Computed values

r2SCAN gives Ag<sub>2</sub>SbAsSe<sub>4</sub> in No. 74 a bulk modulus of 67 GPa.
r2SCAN predicts that AlB2-type BaGa2 in P6/mmm (remark: metallic, and in good metals electrons carry most of the heat) has an electronic thermal conductivity from the Wiedemann–Franz law at 300 K of 8.9 W/(m·K), a Pugh's ratio B/G of 1.44, a longitudinal wave speed c<sub>L</sub> of 3.86 km/s, a shear-wave speed c<sub>s</sub> of 2.32 km/s, an average speed of sound of 2.56 km/s, a T<sub>Debye</sub> of 249 K and a lower limit of lattice thermal conductivity of 0.50 W/(m·K).